DFT results

a fit to the RPA's screening (on r2SCAN's bands) run on SrThP₂ (P6₃/mmc, no. 194) finished: screening parameter μ = 1.24 Å⁻¹
a fit to the RPA's screening (on r2SCAN's bands) run on MgIn₂GeN₄ (Pc, no. 7) finished: screening parameter μ = 1.34 Å⁻¹
a fit to the RPA's screening (on r2SCAN's bands) run on Sb8Se3S9 (P-1) finished: screening parameter μ = 1.22 Å⁻¹
a fit to the RPA's screening (on r2SCAN's bands) run on K₂SO₃ (P3̄m1, no. 164) finished: screening parameter μ = 1.37 Å⁻¹
a fit to the RPA's screening (on r2SCAN's bands) run on LuAlO3 (Pnma) finished: screening parameter μ = 1.52 Å⁻¹
a fit to the RPA's screening (on r2SCAN's bands) run on CdGaAl3Sb4Se (R3m) finished: screening parameter μ = 1.13 Å⁻¹
a fit to the RPA's screening (on r2SCAN's bands) run on Cu2GaAlSe2S2 (C2) finished: screening parameter μ = 1.26 Å⁻¹
a fit to the RPA's screening (on r2SCAN's bands) run on BaGe₄O₉ (P321, no. 150) finished: screening parameter μ = 1.37 Å⁻¹
a fit to the RPA's screening (on r2SCAN's bands) run on Ba₅Ga₆O₁₄ (Cmc2₁, no. 36) finished: screening parameter μ = 1.34 Å⁻¹
a fit to the RPA's screening (on r2SCAN's bands) run on SrCa₂O₃ (P3̄m1, no. 164) finished: screening parameter μ = 1.42 Å⁻¹
a fit to the RPA's screening (on r2SCAN's bands) run on Sr2PbO4-type Cd₂SnO₄ finished: screening parameter μ = 1.42 Å⁻¹
a fit to the RPA's screening (on r2SCAN's bands) run on TlAgTe (Pnma, no. 62) finished: screening parameter μ = 1.21 Å⁻¹